an O vacancy near the interface of SiO2 on the polar faces of 4H-SiC (model 3), 0.8 Å into the amorphous SiO2 from interface 1, the Si face, (0001), of 4H-SiC against SiO2, at a site bonded to 2 Si
functional: DFT (r2SCAN)
remark: one site in one model; a metastable level in HSE06; the same calculation in HSE06 missed its lab check
transition level above valence band of 4H-SiC (+2/+1): 0.16 eV

C interstitial near the Al2O3/4H-SiC(0001) interface, 0.7 Å into the amorphous Al2O3 from interface 1, the Si face, (0001), of 4H-SiC against Al2O3, bonded to 1 C + 3 Si at charge +2, bonded to 4 Si at charge -2
functional: HISS
remark: one site in one model; a metastable level in HSE06; includes a wider rearrangement of the stack; the defect moves or rebonds away from this site; not converged with the cell's size; the same calculation in HSE06 missed its lab check
transition level above valence band of 4H-SiC (0/-1): 2.41 eV
transition level above valence band of 4H-SiC (-1/-2): 1.37 eV